crystal; case; method; remark; C-H distance in the transition state (breaking bond) [Å]; magnitude of the transition state's imaginary frequency (rigid slab) [cm-1]; net Bader charge on the adsorbate in the transition state [e]; zero-point correction to the forward barrier [eV]
decomposition of surface-bound CH3CH2I to surface-bound CH2CH2I and H on Ir(111) with 2.9 coadsorbed CH2CHCH2 per nm²; A = 1.03 nm²; rev-vdW-DF2; "the layer rearranges into a higher form than its reference, and a lower one may exist; further bonds break past the saddle"; 1.27; 197; 0.12; -0.16
decomposition of surface-bound (CH3)2NNH2 to surface-bound CH3N(CH2)NH2 and H on Rh(111) with 3.0 coadsorbed CH2CHCH2 per nm²; A = 1.01 nm²; rev-vdW-DF2; "the barrier may be too high, as the path starts above the reactants' lowest state; the layer rearranges into a higher form than its reference, and a lower one may exist"; 1.53; 935; 0.17; -0.19
reaction Ru(CH2CHCH2)2(cod)* → Ru(cyclo[CCH2CH2CHCHCH2CH2CH])(CH2CHCH2)2* + H* on Ru(0001) precovered with 7.5 CO per nm²; 1.59 nm² cell, cod: 1,5-cyclooctadiene; rev-vdW-DF2; the barrier may be too high, as the path starts above the reactants' lowest state; 1.69; 995; 0.14; -0.23
the reaction CH3CH(CH3)OH* → CH3C(CH3)OH* + H* on Mo(110) precovered with 1.7 C6H6 per nm²; 1.75 nm² cell; rev-vdW-DF2; -; 1.53; 1061; -0.45; -0.20